First-principles data

oxygen at the [1-10] tilt Σ11 (113) symmetric coincidence-site-lattice grain boundary in FCC Cu, most favorable segregation site, 1 solute per 0.85 nm² by r²SCAN -> distance between the oxygen solute and its closest copper neighbor 2.04 angstrom, Bader charge of solute O -1.14 e, Voronoi atomic volume of segregated O 8.1 Å³